Calculated properties

compound, case, functional, remark, total EI cross section (15 eV) [Å²], total EI cross section (20 eV) [Å²], total EI cross section (30 eV) [Å²], total EI cross section (50 eV) [Å²], total EI cross section (70 eV) [Å²], total EI cross section (100 eV) [Å²]
gaseous OsF5, name: osmium pentafluoride, binary-encounter-Bethe (BEB) theory on Hartree-Fock orbitals with an ωB97M-V threshold, not checked against measurements; Hartree-Fock's electronic state may differ from DFT's, 0.0660, 0.478, 2.88, 5.85, 7.24, 8.04
gaseous AlF3(C2H4), name: (ethylene)trifluoroaluminium, binary-encounter-Bethe (BEB) theory on Hartree-Fock orbitals with an ωB97M-V threshold, not checked against measurements, 0.206, 1.36, 4.40, 7.58, 8.77, 9.17
gaseous ZrF2(OH)2, name: difluorodihydroxozirconium, binary-encounter-Bethe (BEB) theory on Hartree-Fock orbitals with an ωB97M-V threshold, not checked against measurements; Hartree-Fock's electronic state may differ from DFT's, 0.236, 1.49, 4.19, 6.97, 8.18, 8.71
gaseous PbF4, name: lead tetrafluoride, binary-encounter-Bethe (BEB) theory on Hartree-Fock orbitals with an ωB97M-V threshold, "not checked against measurements; too low, as an outer core shell is left out", 0.0157, 0.671, 2.78, 5.13, 6.18, 6.69
gaseous B(O)H, name: hydridooxoboron, binary-encounter-Bethe (BEB) theory on Hartree-Fock orbitals with an ωB97M-V threshold, not checked against measurements, 0.147, 0.764, 1.90, 2.94, 3.27, 3.32
gaseous SeO3, name: selenium trioxide, binary-encounter-Bethe (BEB) theory on Hartree-Fock orbitals with an ωB97M-V threshold, not checked against measurements, 0.282, 1.33, 3.45, 5.60, 6.40, 6.65
gaseous GeO2, name: germanium dioxide, binary-encounter-Bethe (BEB) theory on Hartree-Fock orbitals with an ωB97M-V threshold, not checked against measurements, 0.390, 1.58, 3.37, 4.98, 5.50, 5.55
gaseous MoO2FCl, name: chlorofluorodioxomolybdenum, binary-encounter-Bethe (BEB) theory on Hartree-Fock orbitals with an ωB97M-V threshold, not checked against measurements; Hartree-Fock's electronic state may differ from DFT's, 0.330, 1.88, 4.92, 7.91, 8.99, 9.32
gaseous CO, name: carbon monoxide, binary-encounter-Bethe (BEB) theory on Hartree-Fock orbitals with an ωB97M-V threshold, not checked against measurements, 0.0359, 0.406, 1.29, 2.19, 2.52, 2.62
gaseous CF3CH2OCF2CHF2, "name: 1,1,2,2-tetrafluoroethyl 2,2,2-trifluoroethyl ether", binary-encounter-Bethe (BEB) theory on Hartree-Fock orbitals with an ωB97M-V threshold, not checked against measurements, 0.135, 1.04, 4.96, 10.1, 12.5, 13.7
gaseous SeOF2, name: difluorooxoselenium, binary-encounter-Bethe (BEB) theory on Hartree-Fock orbitals with an ωB97M-V threshold, not checked against measurements, 0.182, 0.871, 2.71, 4.76, 5.61, 5.96
gaseous AsO2Cl, name: chlorodioxoarsenic, binary-encounter-Bethe (BEB) theory on Hartree-Fock orbitals with an ωB97M-V threshold, not checked against measurements, 0.317, 1.87, 4.50, 7.00, 7.79, 7.88
gaseous CrOF3, name: trifluorooxochromium, binary-encounter-Bethe (BEB) theory on Hartree-Fock orbitals with an ωB97M-V threshold, not checked against measurements; its ionization threshold is unsure; Hartree-Fock's electronic state may differ from DFT's, 0.0502, 0.421, 2.33, 4.61, 5.68, 6.31
gaseous GeCl4, name: germanium tetrachloride, binary-encounter-Bethe (BEB) theory on Hartree-Fock orbitals with an ωB97M-V threshold, not checked against measurements, 1.32, 4.91, 9.84, 13.8, 14.5, 14.0
gaseous GeHF2Cl, name: chlorodifluorogermane, binary-encounter-Bethe (BEB) theory on Hartree-Fock orbitals with an ωB97M-V threshold, not checked against measurements, 0.317, 1.58, 4.07, 6.47, 7.25, 7.39
gaseous F3NO, name: trifluoramine oxide, binary-encounter-Bethe (BEB) theory on Hartree-Fock orbitals with an ωB97M-V threshold, not checked against measurements, 0.0573, 0.439, 1.91, 3.92, 4.90, 5.45
gaseous RuF6, name: ruthenium hexafluoride, binary-encounter-Bethe (BEB) theory on Hartree-Fock orbitals with an ωB97M-V threshold, not checked against measurements; its ionization threshold is unsure; Hartree-Fock's electronic state may differ from DFT's, 0.0407, 0.371, 2.78, 6.01, 7.58, 8.52
gaseous BF3(NHMe2), name: (dimethylamine)trifluoroboron, binary-encounter-Bethe (BEB) theory on Hartree-Fock orbitals with an ωB97M-V threshold, not checked against measurements; its ionization threshold is unsure, 0.180, 1.59, 5.22, 9.15, 10.6, 11.2
gaseous AgF2, name: silver difluoride, binary-encounter-Bethe (BEB) theory on Hartree-Fock orbitals with an ωB97M-V threshold, not checked against measurements; Hartree-Fock's electronic state may differ from DFT's, 0.209, 1.06, 3.00, 5.04, 5.89, 6.30
gaseous GeF(OH)3, name: fluorotrihydroxygermane, binary-encounter-Bethe (BEB) theory on Hartree-Fock orbitals with an ωB97M-V threshold, not checked against measurements, 0.163, 1.36, 4.04, 6.83, 7.92, 8.30
gaseous CF3NF2, name: pentafluoromethylamine, binary-encounter-Bethe (BEB) theory on Hartree-Fock orbitals with an ωB97M-V threshold, not checked against measurements, 0.112, 0.430, 2.36, 5.09, 6.45, 7.22
gaseous SnF3(OH), name: trifluoro(hydroxo)tin, binary-encounter-Bethe (BEB) theory on Hartree-Fock orbitals with an ωB97M-V threshold, not checked against measurements, 0.0856, 0.774, 3.04, 5.50, 6.56, 7.04
gaseous WF5(OH), name: pentafluoro(hydroxo)tungsten, binary-encounter-Bethe (BEB) theory on Hartree-Fock orbitals with an ωB97M-V threshold, not checked against measurements; Hartree-Fock's electronic state may differ from DFT's, 0.0453, 0.584, 3.35, 6.71, 8.29, 9.18
gaseous HfF3Cl, name: chlorotrifluorohafnium, binary-encounter-Bethe (BEB) theory on Hartree-Fock orbitals with an ωB97M-V threshold, not checked against measurements; Hartree-Fock's electronic state may differ from DFT's, 0.435, 1.78, 4.59, 7.32, 8.38, 8.72